Relaxed structures from a DFT study of interstitial O near the interface of amorphous HfO2 on amorphous In2O3

They can include metastable forms and reference structures, such as a clean host or a free molecule. Learned potentials proposed many of the starting structures, and made any amorphous part.

A periodic cell (Hf80In104O317), relaxed in HSE06:
501
Lattice="11 11 0 -11 11 0 0 0 26.2338" pbc="T T T"
O -0.126 9.497 0.025
O -0.126 20.496 0.03
Hf -3.28 8.119 0.246
Hf 7.717 8.116 0.242
O -1.479 7.167 0.296
O -5.211 9.459 0.3
O 5.788 9.452 0.292
O -1.481 18.159 0.294
O -0.001 4.543 0.402
Hf -5.432 5.514 0.355
O -0.002 15.543 0.413
Hf -5.422 16.506 0.36
O 3.878 6.452 0.524
O 3.869 17.458 0.534
In 1.798 5.676 0.56
In -1.169 11.232 0.639
In 9.835 11.233 0.634
O -9.949 11.852 0.572
O 1.047 11.853 0.575
In 1.791 16.679 0.585
O 7.74 11.844 0.739
O -3.263 11.85 0.746
O 2.718 3.673 0.993
O 2.716 14.671 1.002
O -8.259 9.71 1.106
O 2.738 9.706 1.098
In 0.766 2.902 1.423
In -6.772 8.312 1.381
In 4.226 8.308 1.372
In -5.268 11.348 1.407
In 5.733 11.345 1.399
In 0.763 13.9 1.429
O -4.483 7.123 1.629
O 6.526 7.117 1.633
O -7.212 12.287 1.612
O 3.788 12.283 1.609
O -2.353 9.33 1.7
O 8.649 9.321 1.696
O -1.091 1.961 1.91
In -0.271 8.319 1.908
O -1.095 12.958 1.918
In -0.275 19.318 1.909
In -3.052 13.854 2.046
In 7.95 13.851 2.038
O 1.503 7.215 2.058
O -5.42 15.613 2.134
O 5.578 15.617 2.126
O 1.504 18.226 2.075
In 2.11 11.162 2.449
In -8.887 11.163 2.456
O -4.878 13.025 2.634
O 6.121 13.025 2.625
In -6.792 14.077 2.706
In 4.203 14.083 2.698
O 1.011 4.738 2.901
O 1.014 15.747 2.908
O -2.701 4.711 2.99
O -2.693 15.72 2.976
O 0.224 10.15 3.074
O 0.222 21.157 3.071
O 5.657 10.212 3.243
O 1.361 1.954 3.293
O -5.349 10.225 3.263
O 1.361 12.953 3.299
In -4.411 5.912 3.436
O -6.801 7.598 3.361
O 4.197 7.593 3.35
In -3.517 9.226 3.367
In 7.487 9.207 3.364
In -4.403 16.903 3.443
In -0.829 5.323 3.617
In -0.831 16.322 3.63
O -0.933 7.426 3.748
In 2.361 6.454 3.773
In 2.36 17.457 3.789
O -0.924 18.428 3.757
In -0.707 1.452 3.938
In -0.712 12.454 3.944
O -2.746 13.03 4.115
O 8.261 13.023 4.099
O 3.495 4.519 4.169
O 3.493 15.531 4.171
O -3.791 7.572 4.461
O 7.221 7.559 4.469
O -8.327 10.575 4.516
O 2.678 10.574 4.498
In -4.652 11.978 4.576
In 6.349 11.969 4.553
O 4.358 13.042 4.639
In 1.588 3.609 4.658
O -6.631 13.024 4.656
In 1.586 14.615 4.664
O -0.553 3.424 4.792
In 4.22 9.072 4.841
O -0.553 14.422 4.785
In -6.784 9.071 4.856
O 7.912 10.46 4.941
In 0.802 9.595 5.041
O -3.107 10.461 4.966
In 0.797 20.583 5.028
O 2.239 8.046 5.276
O 2.236 19.044 5.289
O -4.579 5.026 5.405
O -4.57 16.006 5.415
In -2.688 3.574 5.533
O 1.285 5.585 5.561
In -2.025 7.503 5.637
In -2.679 14.565 5.566
O 1.288 16.584 5.583
In -2.01 18.498 5.649
O -0.28 0.467 5.69
O -1.767 5.477 5.662
O -0.3 11.458 5.691
O -1.757 16.47 5.679
In -6.197 14.736 5.811
In 4.802 14.748 5.805
O 5.109 10.72 6.126
In -7.789 11.883 6.139
In 3.216 11.897 6.104
O -5.918 10.703 6.177
O -4.301 13.387 6.238
O 6.688 13.407 6.196
O 1.832 2.531 6.414
O 1.825 13.555 6.435
O -0.637 8.889 6.455
O -0.627 19.894 6.452
O -6.367 7.937 6.626
O 4.657 7.935 6.602
In -2.01 10.537 6.681
In 9.016 10.542 6.654
In -0.237 4.93 6.996
In 2.622 6.713 6.961
In -0.22 15.929 7.027
In 2.623 17.727 6.988
In 6.026 6.339 7.147
In -4.977 6.357 7.137
O 4.178 5.223 7.21
O -3.395 7.851 7.171
O 7.607 7.858 7.174
O 4.188 16.221 7.227
O -1.357 3.104 7.441
O 4.221 13.36 7.447
O -1.346 14.098 7.438
In 0.345 1.581 7.53
In 0.346 12.555 7.526
O -6.782 13.367 7.459
O -9.101 10.91 7.628
O 1.908 10.915 7.552
In 5.769 9.315 7.839
In 6.007 12.349 7.812
In -5.291 9.354 7.881
In -4.999 12.37 7.881
O 7.428 10.761 8.04
O 1.551 4.971 8.131
O -3.596 10.762 8.086
O 1.582 16.014 8.159
O -0.933 6.424 8.299
O -0.906 17.458 8.284
O -0.861 11.074 8.392
O 10.146 11.092 8.388
O 1.655 7.637 8.509
In 2.975 14.6 8.543
In 2.974 3.606 8.555
O -3.735 5.141 8.604
In 0.353 9.22 8.557
O -3.706 16.133 8.6
O 1.692 18.693 8.554
In 0.412 20.29 8.583
O 4.74 10.913 8.922
O -6.298 10.977 9.01
In -2.733 7.152 9.076
O 5.956 7.632 9.084
O -5.055 7.672 9.09
In -2.709 18.157 9.073
In -2.306 3.473 9.347
In -2.293 14.479 9.344
O 1.506 2.165 9.366
O 1.532 13.131 9.38
In 2.697 11.285 9.527
O 6.64 13.355 9.544
In -8.332 11.36 9.621
O -4.375 13.378 9.602
In 0.683 6.036 9.689
O -1.442 8.843 9.694
In 0.695 17.091 9.706
O -1.39 19.842 9.692
O -0.551 15.379 9.948
O -0.577 4.351 10.017
In -2.356 10.786 10.024
In 8.67 10.765 9.982
O 4.066 4.21 10.159
O 4.042 15.142 10.199
In -4.943 15.469 10.177
In 6.025 15.456 10.161
O 1.45 9.861 10.293
O -9.611 9.971 10.439
O -1.689 1.777 10.635
O -1.65 12.8 10.608
In 5.699 11.723 10.738
O 6.746 9.94 10.754
O -4.35 10.012 10.834
In -5.417 11.831 10.861
In 0.4 13.945 11.046
In 0.351 2.879 11.094
In -5.327 7.994 11.141
In 5.684 7.974 11.139
O -3.085 7.276 11.163
O 3.577 7.409 11.24
O 3.733 12.021 11.212
O -3.054 18.281 11.158
O -3.208 4.212 11.308
O -7.431 7.436 11.255
O -7.385 12.158 11.342
O -3.156 15.231 11.312
O 0.452 7.129 11.414
O 1.672 4.718 11.54
O 1.665 15.763 11.53
O 0.472 18.159 11.451
O -5.276 5.893 11.689
O 5.751 5.886 11.714
In -1.329 8.232 11.814
In 1.983 8.582 11.819
In -1.305 19.25 11.816
In 3.663 5.409 11.939
In 3.648 16.433 11.949
In 1.996 19.597 11.873
O -2.001 10.245 12.086
O 9.028 10.263 12.072
In 8.256 13.549 12.433
In -2.671 13.556 12.423
O 6.69 12.146 12.472
O -4.244 12.193 12.48
O 0.962 1.585 12.717
In -3.363 5.837 12.723
O 1.174 11.355 12.723
In -3.319 16.851 12.714
O 1.29 12.799 12.816
O -0.699 14.613 12.82
O -0.768 3.661 12.875
In 0.212 5.495 12.924
In 3.438 13.084 12.903
In 0.243 16.503 12.988
O 5.809 8.696 13.148
In -7.961 13.248 13.052
O -6.549 14.707 13.102
O 4.474 14.763 13.112
O -5.193 8.666 13.159
In 7.196 10.238 13.242
In -3.87 10.252 13.176
O 0.125 8.895 13.322
In 10.505 11.011 13.292
O 0.185 20.063 13.297
O -1.533 6.717 13.383
O -1.489 17.752 13.382
O 3.079 9.017 13.516
O -7.895 9.104 13.549
In -0.756 10.76 13.683
O -1.692 12.585 14.033
O 9.256 12.551 14.005
O 3.985 6.078 14.15
O 1.616 3.898 14.222
O -3.788 14.449 14.165
O 7.175 14.454 14.168
O 3.963 17.113 14.165
O 1.457 15.111 14.32
Hf 0.114 2.656 14.601
O -4.295 5.992 14.579
O -7.343 12.03 14.605
O 3.72 11.967 14.565
Hf 0.136 13.687 14.649
O -4.251 16.993 14.553
Hf -6.49 8.121 14.713
Hf 4.48 8.089 14.684
O -2.221 9.349 14.662
O 8.707 9.264 14.696
In 2.188 10.473 14.659
O 0.805 17.558 14.731
O 0.762 6.376 14.757
In -8.744 10.461 14.835
Hf -5.578 15.314 14.785
Hf 5.398 15.338 14.836
O 0.505 0.565 15.112
Hf -0.545 7.949 15.143
O -4.1 11.342 15.14
O 6.892 11.352 15.15
Hf -0.546 19.067 15.134
O 0.489 11.608 15.241
Hf 2.448 5.486 15.511
Hf 2.417 16.558 15.53
Hf -3.056 13.204 15.624
Hf 7.923 13.204 15.614
O -1.333 3.617 15.658
O 1.164 8.897 15.678
O -1.337 14.644 15.653
O 1.199 19.901 15.745
O -4.793 8.427 15.785
O 6.117 8.398 15.821
O 3.616 3.856 15.926
O 3.575 14.89 15.927
O 3.785 9.775 16.043
O -7.115 9.781 16.064
Hf -6.06 11.631 16.197
Hf 4.905 11.597 16.21
O -1.816 6.491 16.261
O 3.3 7.202 16.289
O -5.086 13.607 16.26
O 5.886 13.605 16.269
O -1.762 17.543 16.269
O 3.35 18.242 16.334
Hf -3.852 17.849 16.415
Hf -3.869 6.83 16.459
Hf -2.932 10.048 16.504
Hf 8.087 10.085 16.487
O 0.896 2.451 16.604
O -1.863 11.802 16.602
O 9.139 11.839 16.588
O 0.886 13.534 16.644
O -5.306 5.355 16.726
O -5.284 16.361 16.677
O -1.013 9.242 16.895
O -0.953 20.395 16.913
Hf -1.625 4.72 17.294
Hf 2.272 8.597 17.316
Hf -1.613 15.759 17.293
Hf 0.089 0.775 17.4
O 1.771 5.053 17.366
Hf 0.106 11.826 17.416
O 1.763 16.111 17.395
Hf 2.264 19.553 17.4
O -2.979 3.221 17.479
O -4.742 10.723 17.487
O 6.24 10.705 17.473
O -2.963 14.244 17.475
Hf 2.582 3.122 17.645
O -7.328 12.174 17.63
O 3.63 12.166 17.618
O 7.822 8.385 17.738
Hf 2.575 14.173 17.655
O -3.235 8.358 17.772
O -9.472 10.441 17.894
O 1.441 10.42 17.946
Hf -4.76 15.002 17.99
Hf 6.236 14.979 18.019
O 0.691 7.489 18.093
O 0.657 18.517 18.143
O -3.359 16.63 18.235
O -3.362 5.602 18.263
O -6.591 14.447 18.559
O 4.403 14.424 18.578
O -0.38 4.459 18.771
Hf -1.04 8.606 18.841
O -2.498 10.351 18.824
O 8.476 10.38 18.826
O -0.39 15.478 18.789
Hf -1.092 19.628 18.819
O -0.907 1.553 19.043
O 1.508 1.689 18.952
O 1.503 12.706 18.962
O 3.189 9.062 19.149
Hf -4.42 9.67 19.132
Hf 6.57 9.675 19.124
O -0.924 12.58 19.053
O -7.821 9.066 19.203
Hf 1.225 5.837 19.331
O -5.174 7.849 19.411
O 5.843 7.844 19.374
Hf -8.069 11.168 19.383
Hf 2.911 11.164 19.382
Hf 1.206 16.847 19.375
O 2.14 3.901 19.629
O 3.151 6.279 19.589
O 2.135 14.92 19.646
O 3.133 17.311 19.588
O -1.97 7.207 19.913
O -6.023 10.724 19.925
O 4.967 10.72 19.923
O -1.966 18.209 19.912
Hf 0.25 2.936 20.127
Hf 0.238 13.947 20.142
O -4.86 15.467 20.079
O 6.127 15.459 20.099
Hf -3.867 6.399 20.232
Hf -3.861 17.398 20.223
O -0.499 9.911 20.275
O -0.505 20.898 20.256
Hf -2.04 11.579 20.438
Hf 8.955 11.588 20.438
Hf -6.982 7.696 20.529
Hf 4.02 7.701 20.491
Hf -6.898 14.668 20.525
Hf 4.093 14.656 20.544
O 0.466 7.443 20.598
O -3.777 12.787 20.622
O 7.215 12.791 20.62
O 0.484 18.424 20.657
O -7.325 12.701 20.796
O 3.666 12.693 20.803
O -3.799 10.231 21.066
O 7.193 10.23 21.066
O 0.29 4.912 21.166
O -9.069 10.747 21.221
O 1.933 10.741 21.22
O 0.281 15.906 21.19
O -1.391 2.459 21.344
O -2.573 5.125 21.295
O -2.569 16.127 21.29
O -1.395 13.46 21.36
O -5.535 6.651 21.518
O 5.47 6.675 21.497
Hf -5.358 11.768 21.545
Hf 5.64 11.76 21.548
Hf 0.842 9.09 21.736
Hf 0.841 20.095 21.746
Hf -1.097 6.523 21.834
Hf -3.554 14.487 21.845
Hf 7.437 14.488 21.849
Hf -1.102 17.526 21.851
O 1.108 2.469 21.989
O 3.205 4.703 21.983
O -3.204 7.566 22.027
O 2.769 8.078 22.026
O 1.104 13.467 21.998
O 3.201 15.707 21.994
O -3.199 18.568 22.027
O -5.617 13.847 22.147
O 2.769 19.079 22.06
O 5.376 13.84 22.157
O -1.671 11.103 22.391
O 9.333 11.102 22.384
O -0.994 8.501 22.647
O -6.731 10.933 22.745
O 4.266 10.929 22.746
O -0.992 19.507 22.655
Hf -8.505 12.072 22.814
Hf 2.492 12.07 22.818
Hf -2.955 9.544 22.898
Hf 8.048 9.543 22.898
Hf 1.328 4.444 22.995
Hf 1.324 15.441 23.018
O 0.69 6.468 23.148
O -4.552 4.785 23.202
O -4.554 15.793 23.187
O 0.678 17.456 23.188
Hf -0.754 1.768 23.282
Hf -0.758 12.766 23.291
Hf -4.555 6.811 23.388
Hf 6.44 6.815 23.379
O -4.21 11.307 23.533
O 6.79 11.309 23.527
O -2.785 13.762 23.52
O 8.222 13.758 23.514
O -4.854 8.839 23.639
O 6.149 8.842 23.637
Hf -6.567 15.397 23.63
Hf 4.431 15.397 23.64
O 1.135 9.026 23.832
O -10.161 11.587 23.821
O 0.838 11.586 23.828
O -7.982 13.815 23.825
O 3.011 13.815 23.83
O 1.134 20.024 23.844
O -1.717 6.242 23.923
O 4.528 6.443 23.949
O -1.73 17.244 23.928
O -0.225 3.634 23.989
Hf 2.597 7.308 23.997
O -0.229 14.63 24.007
O 4.536 17.438 23.978
Hf 2.597 18.305 24.022
O 2.494 5.218 24.492
O 2.498 16.215 24.507
Hf -5.979 10.302 24.554
Hf 5.021 10.299 24.552
Hf -0.538 7.858 24.698
Hf -0.536 18.855 24.705
O -2.431 8.982 24.809
O 8.57 8.984 24.81
O -7.504 8.927 24.927
O 3.493 8.925 24.914
O -7.845 11.448 24.878
O 3.155 11.448 24.879
O -1.625 12.102 25.028
O 9.381 12.102 25.02
Hf -3.548 12.747 25.111
Hf 7.456 12.742 25.105
In -1.568 4.688 25.312
In -1.572 15.697 25.324
O -4.12 6.559 25.411
O -4.132 17.562 25.405
Hf -9.239 10.134 25.541
Hf 1.759 10.132 25.534
O -6.006 14.898 25.522
O 4.991 14.894 25.531
O 1.251 7.317 25.591
O -5.5 12.12 25.602
O 5.503 12.117 25.599
O 1.252 18.32 25.611
In 3.569 13.249 25.892
In -7.428 13.251 25.889
O -3.113 3.554 26.185
O -3.12 14.561 26.192

A periodic cell (Hf80In104O317, charge -1, net moment 1 μB), relaxed in HSE06:
501
Lattice="11 11 0 -11 11 0 0 0 26.2338" pbc="T T T"
O -0.116 9.488 0.046
O -0.121 20.486 0.028
Hf -3.283 8.12 0.243
Hf 7.718 8.119 0.248
Hf 5.506 5.535 0.333
O -1.486 7.164 0.307
O -5.204 9.457 0.289
O 5.808 9.467 0.273
O -1.477 18.155 0.299
O -0.017 4.528 0.419
Hf -5.44 5.514 0.356
O 0.008 15.543 0.397
O 3.817 6.489 0.549
O 3.867 17.466 0.539
In -1.158 11.233 0.628
In 9.835 11.218 0.634
O -9.943 11.836 0.573
O 1.058 11.847 0.577
In 1.793 16.684 0.594
In 1.753 5.686 0.66
O -3.256 11.834 0.739
O 7.743 11.834 0.737
O 2.71 3.669 0.995
O 2.718 14.674 1
O -8.243 9.697 1.109
O 2.762 9.698 1.117
In 0.766 2.88 1.415
In -6.744 8.31 1.408
In 4.279 8.323 1.425
In -5.262 11.351 1.396
In 5.735 11.352 1.392
In 0.765 13.907 1.436
O -4.5 7.139 1.64
O 6.455 7.177 1.64
O -7.212 12.282 1.604
O 3.789 12.286 1.606
O -2.359 9.323 1.708
O 8.656 9.309 1.704
O -1.091 1.946 1.906
In -0.303 8.341 1.944
O -1.092 12.958 1.903
In -0.276 19.31 1.919
In -3.049 13.854 2.034
In 7.954 13.852 2.043
O 1.463 7.248 2.12
O -5.45 15.64 2.103
O 5.575 15.619 2.127
O 1.504 18.224 2.087
In -8.88 11.153 2.458
In 2.113 11.158 2.456
O -4.885 13.042 2.614
O 6.123 13.026 2.622
In -6.8 14.082 2.695
In 4.197 14.084 2.697
O 1.02 4.758 2.896
O -2.703 15.737 2.932
O 1.002 15.741 2.9
O -2.698 4.719 2.981
O 0.206 10.174 3.106
O 0.226 21.149 3.074
O -5.346 10.225 3.242
O 5.648 10.194 3.214
O 1.364 1.951 3.291
O 1.363 12.95 3.297
In -4.41 5.905 3.441
O -6.806 7.596 3.384
O 4.187 7.583 3.393
In -3.528 9.206 3.371
In 7.473 9.191 3.362
In -4.419 16.898 3.429
In -0.831 5.324 3.63
In -0.844 16.309 3.635
In 2.351 6.468 3.812
O -0.987 7.42 3.757
In 2.35 17.452 3.806
O -0.923 18.415 3.764
In -0.709 1.443 3.932
In -0.718 12.427 3.924
O -2.756 13.018 4.097
O 8.261 13.023 4.098
O 3.488 4.51 4.174
O 3.48 15.529 4.167
O 7.228 7.539 4.464
O -3.823 7.567 4.484
O -8.328 10.561 4.51
O 2.679 10.573 4.49
In -4.658 11.968 4.562
In 6.347 11.963 4.55
O -6.635 13.013 4.641
O 4.358 13.042 4.627
In 1.577 3.612 4.664
O -0.573 14.402 4.749
In 1.565 14.615 4.666
O -0.558 3.421 4.759
In -6.786 9.056 4.887
In 4.211 9.071 4.872
O 7.917 10.458 4.918
O -3.113 10.45 4.96
In 0.799 20.579 5.038
In 0.81 9.624 5.084
O 2.228 8.056 5.313
O 2.237 19.037 5.315
O -4.569 5.008 5.405
O -4.571 15.987 5.397
In -2.678 3.561 5.549
O 1.275 5.579 5.579
In -2.673 14.534 5.575
O 1.26 16.58 5.581
O -0.281 0.464 5.688
O -1.758 5.469 5.693
In -2.048 7.494 5.654
O -0.319 11.463 5.694
O -1.76 16.449 5.69
In -2.007 18.48 5.655
In -6.193 14.716 5.805
In 4.798 14.743 5.798
O 5.112 10.717 6.096
In -7.791 11.876 6.125
In 3.216 11.904 6.095
O -5.923 10.689 6.167
O -4.309 13.364 6.235
O 6.69 13.392 6.197
O 1.828 2.532 6.422
O 1.815 13.561 6.431
O -0.654 8.881 6.461
O -0.631 19.889 6.45
O 4.66 7.925 6.617
In 9.011 10.536 6.642
O -6.363 7.927 6.659
In -2.021 10.536 6.679
In 2.628 6.701 6.981
In 2.611 17.71 7.008
In -0.245 4.953 7.061
In -4.982 6.33 7.145
In 6.027 6.32 7.135
In -0.238 15.925 7.068
O 4.178 5.201 7.198
O -3.417 7.831 7.196
O 7.608 7.839 7.175
O 4.183 16.22 7.201
O -1.355 3.098 7.433
O 4.219 13.362 7.433
O -1.371 14.08 7.416
In 0.348 1.56 7.537
O 1.902 10.913 7.496
In 0.337 12.543 7.529
O -6.786 13.338 7.455
O -9.093 10.899 7.607
In 5.989 12.329 7.806
In -5.27 9.315 7.9
In 5.773 9.295 7.872
In -5.011 12.332 7.876
O 7.424 10.755 8.011
O -3.601 10.738 8.081
O 1.552 4.979 8.161
O 1.582 16.023 8.155
O -0.924 6.465 8.347
O -0.889 17.5 8.283
O -0.872 11.052 8.388
O 10.143 11.072 8.384
In 2.955 3.58 8.531
O 1.671 7.622 8.522
In 2.937 14.559 8.538
O -3.74 5.133 8.608
In 0.313 9.162 8.565
O -3.719 16.101 8.584
O 1.701 18.694 8.584
In 0.369 20.25 8.599
O 4.716 10.884 8.883
O -6.268 10.916 9.024
In -2.756 7.143 9.118
O 5.948 7.573 9.07
In -2.715 18.123 9.077
O -5.045 7.657 9.154
In -2.315 3.453 9.342
O 1.485 13.133 9.341
In -2.331 14.441 9.33
O 1.516 2.134 9.371
In 2.652 11.259 9.502
O 6.639 13.341 9.532
In -8.315 11.31 9.59
O -4.4 13.343 9.597
In 0.711 6.061 9.748
O -1.469 8.819 9.719
In 0.708 17.083 9.735
O -1.435 19.838 9.703
O -0.582 15.375 9.864
O -0.569 4.345 9.967
In -2.33 10.777 10.033
In 8.638 10.76 9.975
O 4.039 4.213 10.135
O 4.016 15.218 10.135
O 1.39 9.845 10.247
In 6.006 15.429 10.155
In -4.969 15.45 10.169
O -9.622 9.956 10.433
O -1.68 1.761 10.626
O 6.71 9.92 10.646
O -1.667 12.799 10.596
In 5.667 11.711 10.734
O -4.236 9.992 10.884
In -5.358 11.768 10.883
O 3.728 12.203 11.035
In 0.34 2.888 11.078
In 5.713 7.955 11.118
In 0.358 14.018 11.056
O -3.091 7.264 11.22
In -5.33 7.935 11.211
O -3.086 18.221 11.161
O -3.206 4.185 11.282
O 3.6 7.462 11.314
O -7.345 12.063 11.305
O -3.205 15.199 11.287
O 3.563 18.375 11.338
O 1.654 4.731 11.517
O 0.509 7.183 11.48
O 1.591 15.839 11.485
O 0.403 18.192 11.457
O -5.294 5.808 11.739
O 5.718 5.859 11.729
In -1.312 8.231 11.841
In -1.379 19.25 11.835
In 3.637 5.393 11.914
In 1.977 19.568 11.86
In 2.059 8.7 11.956
In 3.611 16.317 11.971
O -1.824 10.318 12.101
O 8.986 10.264 12.08
O 6.72 12.096 12.435
In -2.662 13.547 12.422
In 8.245 13.528 12.419
O -4.221 12.167 12.528
O 0.984 1.601 12.706
In -3.355 5.777 12.733
O 0.997 12.977 12.744
O -0.776 3.657 12.85
O 1.945 10.669 12.751
O -0.869 14.773 12.839
In -3.346 16.77 12.759
In 3.12 12.805 12.883
In 0.243 5.497 12.963
In -7.926 13.14 12.979
In 0.185 16.558 13.01
O 5.826 8.723 13.118
O -6.555 14.613 13.055
O -5.204 8.705 13.184
In -3.723 10.221 13.214
In -0.138 11.016 13.164
O 4.243 14.572 13.152
In 7.195 10.262 13.318
In 10.5 11.028 13.262
O 0.128 20.073 13.315
O -1.532 6.655 13.383
O -0.016 8.908 13.435
O -1.575 17.787 13.42
O -7.952 9.113 13.54
O 3.07 8.541 13.876
O -1.644 12.545 13.991
O 9.245 12.55 14.001
O 3.931 5.856 14.149
O 7.118 14.415 14.135
O -3.777 14.587 14.168
O 3.943 17.043 14.17
O 1.523 3.989 14.253
O 1.374 15.194 14.33
O -4.322 5.959 14.548
O -4.495 17.179 14.503
Hf 0.092 2.67 14.598
Hf 4.721 7.734 14.576
O 3.867 11.887 14.571
O -7.336 12.018 14.598
Hf 0.126 13.694 14.587
Hf -6.544 8.078 14.673
O 8.652 9.271 14.74
O 0.774 17.614 14.742
O 0.737 6.443 14.793
O -2.494 9.066 14.753
In 2.382 10.322 14.756
In -8.768 10.472 14.831
Hf -5.669 15.259 14.779
Hf 5.291 15.271 14.771
O 0.491 0.585 15.096
Hf -0.709 7.932 15.086
O -4.066 11.343 15.147
O 0.627 11.576 15.14
Hf -0.577 19.098 15.14
O 6.892 11.365 15.191
Hf 2.364 16.549 15.54
Hf 2.379 5.509 15.55
Hf -3.027 13.212 15.564
Hf 7.899 13.219 15.614
O -1.357 14.639 15.644
O -1.363 3.617 15.655
O 1.095 8.816 15.811
O 1.153 19.945 15.759
O 3.567 3.836 15.94
O -5.01 8.333 15.891
O 6.068 8.397 15.919
O 3.521 14.873 15.937
O -7.177 9.791 16.078
Hf -6.063 11.602 16.191
O -5.093 13.587 16.214
O -1.828 6.453 16.258
O 3.34 7.175 16.314
Hf 4.899 11.611 16.278
O 5.864 13.612 16.285
O -1.808 17.517 16.261
O 3.272 18.243 16.296
Hf -3.909 6.822 16.396
O 3.687 9.88 16.39
Hf -2.897 10.084 16.477
Hf 8.08 10.108 16.537
Hf -3.85 17.857 16.468
O 0.881 2.457 16.608
O -1.821 11.827 16.567
O 9.136 11.855 16.6
O 0.871 13.514 16.615
O -5.338 5.338 16.673
O -5.258 16.324 16.655
O -0.898 9.303 16.827
O -0.977 20.388 16.942
Hf -1.645 4.716 17.306
Hf 0.132 11.784 17.346
Hf -1.618 15.726 17.284
Hf 0.081 0.785 17.405
O 1.742 5.042 17.4
O 1.717 16.111 17.407
Hf 2.25 19.571 17.38
O -3 3.224 17.482
Hf 2.435 8.561 17.459
O -4.725 10.707 17.468
O 6.267 10.722 17.516
O -2.969 14.213 17.457
O -7.321 12.161 17.63
Hf 2.572 3.116 17.654
O -3.17 8.373 17.699
O 3.635 12.256 17.681
Hf 2.548 14.162 17.66
O 7.81 8.371 17.783
O -9.497 10.445 17.922
O 1.446 10.366 17.981
Hf -4.758 14.97 17.977
Hf 6.204 15.002 17.988
O -3.395 5.617 18.239
O 0.717 7.501 18.169
O -3.371 16.609 18.245
O 0.648 18.521 18.152
O -6.592 14.436 18.555
O 4.368 14.517 18.577
O -0.397 4.454 18.793
Hf -1.006 8.6 18.819
O -2.466 10.342 18.792
O -0.412 15.46 18.799
Hf -1.083 19.618 18.845
O 8.474 10.372 18.852
O 1.512 1.69 18.956
O -0.901 12.536 19.029
O 1.495 12.691 18.953
O -0.905 1.546 19.056
Hf -4.39 9.645 19.098
O -7.823 9.053 19.191
Hf 6.564 9.67 19.158
O 3.218 9.053 19.276
Hf 1.211 5.831 19.362
O -5.151 7.83 19.379
O 5.835 7.838 19.441
Hf -8.063 11.155 19.376
Hf 2.908 11.182 19.393
Hf 1.197 16.84 19.377
O 2.149 3.897 19.649
O 3.144 6.304 19.569
O 3.129 17.293 19.609
O 2.11 14.91 19.657
O -1.946 7.206 19.889
O -6.007 10.685 19.912
O 4.977 10.769 19.91
O -1.959 18.181 19.917
Hf 0.255 2.931 20.136
Hf 0.228 13.928 20.125
O -4.852 15.437 20.074
O 6.139 15.453 20.102
Hf -3.851 6.387 20.216
Hf -3.855 17.373 20.23
O -0.499 9.869 20.288
O -0.509 20.894 20.282
Hf -2.022 11.556 20.415
Hf -6.972 7.695 20.514
Hf 8.956 11.586 20.453
Hf -6.888 14.639 20.527
Hf 4.084 14.675 20.542
Hf 4.033 7.642 20.577
O -3.772 12.759 20.603
O 7.225 12.786 20.642
O 0.491 7.416 20.67
O 0.479 18.423 20.665
O -7.31 12.674 20.785
O 3.65 12.709 20.812
O -3.774 10.202 21.04
O 7.18 10.228 21.085
O 0.294 4.899 21.186
O -9.062 10.735 21.219
O 1.931 10.736 21.236
O 0.272 15.905 21.198
O -2.561 5.12 21.29
O -1.404 13.448 21.337
O -2.576 16.116 21.31
O -1.379 2.45 21.356
O 5.486 6.601 21.543
O -5.518 6.661 21.508
Hf -5.342 11.734 21.53
Hf 5.631 11.773 21.549
Hf 0.852 9.078 21.769
Hf -3.548 14.456 21.833
Hf 7.437 14.491 21.848
Hf 0.843 20.091 21.752
Hf -1.092 6.519 21.854
Hf -1.103 17.52 21.856
O 1.121 2.458 21.994
O 3.227 4.697 21.979
O -3.181 7.556 22.022
O 1.09 13.456 22.001
O 3.195 15.711 21.999
O -3.197 18.566 22.022
O 2.781 8.041 22.094
O -5.605 13.821 22.139
O 2.775 19.063 22.051
O 5.372 13.843 22.159
O -1.658 11.091 22.377
O 9.328 11.096 22.398
O -0.981 8.494 22.671
O -6.725 10.917 22.738
O 4.27 10.922 22.745
O -0.993 19.502 22.668
Hf -8.498 12.055 22.814
Hf 2.49 12.064 22.823
Hf -2.94 9.534 22.891
Hf 8.041 9.534 22.905
Hf 1.339 4.434 23.007
Hf 1.315 15.433 23.018
O -4.551 4.78 23.202
O 0.674 6.439 23.199
O -4.529 15.751 23.216
O 0.653 17.446 23.21
Hf -0.745 1.758 23.288
Hf -0.755 12.755 23.275
Hf -4.541 6.803 23.382
Hf 6.501 6.771 23.409
O -4.204 11.287 23.511
O 6.795 11.289 23.545
O -2.775 13.724 23.5
O 8.223 13.755 23.517
O -4.843 8.827 23.631
O 6.152 8.808 23.645
Hf -6.551 15.382 23.628
Hf 4.428 15.394 23.641
O -10.155 11.572 23.817
O 0.839 11.569 23.825
O -7.967 13.798 23.82
O 3.004 13.813 23.834
O 1.142 20.012 23.843
O -1.738 6.232 23.933
O 1.144 8.999 23.869
O -1.773 17.246 23.929
O -0.213 3.619 24.002
O 4.584 6.413 24.032
O -0.241 14.623 24
O 4.545 17.434 23.971
Hf 2.605 18.299 24.018
Hf 2.614 7.279 24.061
O 2.522 5.198 24.482
Hf -5.97 10.29 24.546
O 2.498 16.215 24.502
Hf 5.031 10.284 24.554
Hf -0.533 7.839 24.721
Hf -0.533 18.848 24.71
O -2.428 8.976 24.812
O 8.567 8.977 24.82
O -7.495 8.917 24.916
O 3.505 8.917 24.934
O -7.841 11.434 24.878
O 3.158 11.438 24.88
O -1.616 12.076 25.012
O 9.389 12.099 25.025
Hf -3.536 12.729 25.102
Hf 7.459 12.733 25.106
In -1.57 4.671 25.31
In -1.573 15.693 25.322
O -4.128 6.559 25.418
O -4.105 17.534 25.446
Hf -9.226 10.113 25.548
O -6.015 14.889 25.534
O 4.984 14.898 25.532
O 1.246 7.283 25.627
Hf 1.775 10.121 25.556
O -5.491 12.111 25.586
O 5.501 12.123 25.593
O 1.263 18.326 25.615
In -7.429 13.243 25.886
In 3.567 13.244 25.892
O -3.115 3.543 26.188
O -3.092 14.522 26.172
